{"formula": "In0.5Al0.5P on In0.5Ga0.5P(001) with F incorporated interstitially at the interface", "case": "impurity sheet density 1.55×10¹⁴ cm⁻²", "xc": "hybrid DFT (HSE06)", "energy of an interstitial in bulk In0.5Ga0.5P relative to the main interface site [eV]": 0.68, "energy of the interstitial configuration at the interface, measured from the primary interface site [eV]": 0.00, "energy of an interstitial in bulk In0.5Al0.5P relative to the main interface site [eV]": 0.05}